Simulation summary

We ran r2SCAN meta-GGA on the (100) facet of tetragonal Sc4FeRh3 (I4/mmm) (t_film = 8.9 Å) (remark: doubtful) and found that its surface energy is 1.69 J/m2. When a substitutional germanium impurity at the phosphorus site (next to 4 In) in tetragonal In4AlP4Sb (I-4m2) (1 of 12 replaced) is calculated with SG4 (remark: doubtful: it includes the strain energy of another functional's geometry), the substitution energy is 0.96 eV. When a substitutional oxygen impurity at the chlorine site (2-fold site) in tetragonal potassium manganese trichloride (I4/mcm) (1 of 24 replaced) is calculated with r²SCAN+rVV10, the substitution energy is 1.16 eV. We ran HSE06 hybrid DFT on Ti2C (P-3m1) and found that its calculated band gap is 0.00 eV. When a neutral nitrogen monovacancy (next to 2 Ge and 1 Si) in tetragonal SnGe4SiN8 (I-4) (calculated in a cell of 28 atoms) is calculated with DFT (PBEsol), the calculated widest gap near the Fermi level is 0.888 eV and the calculated gap between filled and empty levels is 0.000 eV. We ran TASK on an atomically thin sheet of tetragonal FeMoO4Cl (P4/nmm) (layer number N = 1) (remark: not the ground state) and found that its electron affinity is 6.38 eV. We ran HSE06 hybrid DFT on a substitutional aluminum impurity at the mercury site in tetragonal Hg4ZnSeTe4 (I-4) (1 of 12 replaced) (remark: doubtful: it includes the strain energy of another functional's geometry) and found that its substitution energy is -0.09 eV. We ran DFT (PBEsol) on the (010) facet of monoclinic Ca2FeReO6 (P21/c) (t_film = 5.5 Å) and found that its ionization energy is 4.55 eV. We ran vdW-DF-C09 on tetragonal SrCaSO (I41md) and found that its mean electron effective mass is 0.46 m_e. When a neutral Ti vacancy (site 2 of 3) in Ti5Se8 (C2/m) (26-atom cell) is calculated with GFN1-xTB (tight binding) (remark: doubtful: it relaxed to a cell whose proportions differ from the given one's by over 8%), the density of states within about 0.4 eV of the Fermi level is 2.157 states/eV per atom. We ran PBEsol0 on monoclinic CdZn4S4Te (C2) and found that its calculated band gap is 1.92 eV. When the (110) surface of W2PtPd3 (Pmm2) (6.8 Å film) is calculated with DFT (PBEsol), the work function is 5.19 eV. When an atomically thin sheet of OsO2Cl2 is calculated with r²SCAN+SOC, the density of states within about 0.4 eV of the Fermi level is 0.643 states/eV per atom. When the (10-10) facet of hexagonal Sc6IrAs2 (P-62m) (t_film = 12.6 Å) is calculated with DFT (PBEsol), the calculated band gap is 0.00 eV. When monoclinic Fe3Ni2Cu (C2) is calculated with PET-OMat-S (machine-learned potential), the bulk modulus is 141 GPa. We ran DFT (PBEsol) on a substitutional aluminum impurity at the silicon site (10-fold site) in orthorhombic Y5Si3 (Fmmm) (1 of 12 replaced) and found that its density of states within about 0.4 eV of the Fermi level is 1.080 states/eV per atom. We ran DFT (PBEsol) on neutral antisite copper on the cobalt sublattice in monoclinic CoNi4Cu3 (P2/m) (calculated in a cell of 32 atoms) and found that its mean outward shift of the defect site's first shell of neighbours is 0.016 Å and its largest shift of a host atom is 0.065 Å. When the (100) facet of tetragonal BeZnSn2As4 (I-4) (t_film = 8.6 Å) is calculated with r2SCAN meta-GGA, the ionization energy is 4.94 eV. When the (110) facet of cubic AuBi (Fm-3m) (t_film = 6.2 Å) is calculated with r2SCAN meta-GGA, the mean distance to the nearest neighbour is 2.848 Å, the distance between the film's outermost nuclei is 3.974 Å and the shortest distance between two atoms is 2.819 Å. When the (11-20) facet of rhombohedral Co4NiCu2 (R-3m) (t_film = 6.2 Å) is calculated with DFT (PBEsol), the work function is 4.62 eV. We ran GAM on a substitutional indium impurity at the thallium site in monoclinic AgTl2CrCl6 (C2/m) (1 of 8 replaced) and found that its net spin moment of the cell is 12 μB and its largest spin moment on one atom is 3.135 μB. We ran r2SCAN meta-GGA on a neutral Al-on-Ir antisite in Ti2IrNiCu2Al2 (P-4m2) (32-atom cell) and found that its mean outward shift of the defect site's first shell of neighbours is 0.062 Å and its largest shift of a host atom is 0.072 Å. When the (11-20) facet of rhombohedral BaMgCu2 (R-3m) (t_film = 9.0 Å) is calculated with r²SCAN+SOC, the surface energy is 0.70 J/m2. When a neutral lanthanum monovacancy (site 1 of 2) in orthorhombic La3YSb4 (Cmmm) (calculated in a cell of 32 atoms) is calculated with r2SCAN meta-GGA, the density of states within about 0.4 eV of the Fermi level is 0.434 states/eV per atom. We ran SCAN+rVV10 on SrMgZn3O5 (Cm) (remark: doubtful: it includes the strain energy of another functional's geometry) and found that its energy of mixing from SrMg4O5 and SrZn4O5 in the C2/m structure is -12.41 meV/atom. When As substituting for Sn in AuAgSn4 (C2/m) (1 in 16) is calculated with HSE06 hybrid DFT, the density of states within about 0.4 eV of the Fermi level is 0.365 states/eV per atom. We ran r2SCAN meta-GGA on Au substituting for Mg in Mg2CdS2Se (Cmc21) (1 in 12) and found that its net spin moment of the cell is 1 μB and its largest spin moment on one atom is 0.252 μB. We ran r²SCAN+D3(BJ) on a substitutional chlorine impurity at the selenium site (site 6 of 6) in trigonal TaW3Se6Te2 (P3m1) (1 of 18 replaced) and found that its substitution energy is 1.02 eV. When Se substituting for O in Bi2O2Te (I4/mmm) (1 in 10) is calculated with HSE06 hybrid DFT, the calculated widest gap near the Fermi level is 0.550 eV and the calculated gap between filled and empty levels is 0.550 eV. We ran r2SCAN meta-GGA on tetragonal TiRh4ZnInGa (I-4m2) and found that its volume is 14.5 Å³/atom. When Ti2Ni2Ga (P4/mbm) is calculated with MACE-MPA-0 (machine-learned potential), the elastic constant C44 is 63.94 GPa, the Poisson's ratio (Hill average) is 0.337, the longitudinal speed of sound in a polycrystal is 5.591 km/s, the transverse speed of sound in a polycrystal is 2.776 km/s and the elastic Debye temperature is 385.8 K. When a (101)-oriented slab of VPd3Cu2 (~13 Å thick ({301} of the parent tetragonal lattice)) is calculated with mBEEF, the density of states within about 0.2 eV of the Fermi level is 0.694 states/eV per atom.